Simulation summary

crystal & space group & system & method & r²SCAN+U emission energy E$_{em}$ of Mn²⁺ [eV] \\
\hline
LiMgSbO$_{4}$ & P4$_{1}$22, tetragonal & - & r2SCAN+U, scaled to measurement & 2.31 \\
CaSiF6 & P-31c & - & r2SCAN+U, scaled to measurement & 2.42 \\
CaTe$_{2}$O$_{5}$ & P2$_{1}$/c, monoclinic & - & r2SCAN+U, scaled to measurement & 2.05 \\
Mg3HgO2F4 & Cmcm & - & r2SCAN+U, scaled to measurement & 1.71 \\
Mg$_{4}$ZnS$_{5}$ & I4/m, tetragonal & - & r2SCAN+U, scaled to measurement & 1.75 \\
Li$_{2}$SrBr$_{4}$ & P$\bar{1}$, triclinic & ion: Mn2+, site: Sr & r2SCAN+U, scaled to measurement & 2.13 \\
MgZn$_{2}$S$_{3}$ & Cmc2$_{1}$, orthorhombic & - & r2SCAN+U, scaled to measurement & 2.33 \\
Sr2Ca3F10 & R-3m & ion: Mn2+ & r2SCAN+U, scaled to measurement & 2.45 \\